DFT results

formula, symmetry, theory, result
CaEu(CN2)Br2, Cm, r²SCAN, electron effective mass along the b axis 1.1 m_0; effective mass mn* for electrons 6° away from [10−1] 1.9 m_0; effective mass mn* for electrons 9° away from [101] 2.3 m_0
Na2LiP, P6_3/mmc, r²SCAN, electron eff. mass (ab plane) 0.25 m_0; conduction-band effective mass along c 0.15 m_0
Cs3Er2PuS6, C2/m, r²SCAN+rVV10, me* (8° from a*) 8.1 m_0; electron effective mass along the b axis 9.4 m_0; me* at 8° from c 40 m_0
SrLa2O4, Cmcm, r²SCAN, electron effective mass along the a axis 0.65 m_0; electron effective mass along the b axis 0.88 m_0; conduction-band effective mass along c 1.5 m_0
Hg2PBr, Pmma, r²SCAN+rVV10, electron effective mass along the b axis 0.090 m_0; conduction-band effective mass along c 0.36 m_0; electron effective mass along the a axis 0.36 m_0
Co2Ti3P6TeO24, R3, r²SCAN+U, conduction-band effective mass along c 47 m_0
Sc2SeO6, P321, r²SCAN, electron eff. mass (ab plane) 0.90 m_0; conduction-band effective mass along c 1.4 m_0
Cs2WF6, P-3m1, r²SCAN+U, electron eff. mass (ab plane) 40 m_0; conduction-band effective mass along c 7.9 m_0
Ca(OH)Cl, P3m1, r²SCAN+rVV10, electron eff. mass (ab plane) 0.44 m_0; conduction-band effective mass along c 0.43 m_0
Rb3Bi2USe6, C2/m, r²SCAN+rVV10, electron effective mass along the a axis 0.45 m_0; electron effective mass along the b axis 0.49 m_0; out-of-plane (⊥ ab) electron effective mass m* 7.5 m_0
Li3MnNbO6, C2, r²SCAN+U, me* (12° from a*) 2.4 m_0; electron effective mass along the b axis 2.6 m_0; me* at 12° from c 6.5 m_0
NdAsO4, P21/c, r²SCAN, me* (18° from a*) 0.47 m_0; electron effective mass along the b axis 0.50 m_0; me* at 18° from c 0.52 m_0
SrBiO2(NO3), Cm, r²SCAN, electron effective mass along the b axis 2.4 m_0; electron effective mass at 8° from the normal to the ab plane 3.2 m_0; electron effective mass at 8° from the a axis 14 m_0
Sr2CaSb2, P-3m1, r²SCAN+rVV10, electron eff. mass (ab plane) 0.48 m_0; conduction-band effective mass along c 0.35 m_0
ZnFeP2O7, P-1, r²SCAN+U, effective mass mn* for electrons 17° away from [01−1] 0.54 m_0; effective mass mn* for electrons 7° away from [1−1−1] 0.60 m_0; electron effective mass at 14° from the a axis 0.71 m_0
Eu(OH)Br, C2/m, r²SCAN, electron effective mass along the b axis 0.36 m_0; effective mass mn* for electrons 15° away from [101] 0.38 m_0; effective mass mn* for electrons 10° away from [10−1] 0.42 m_0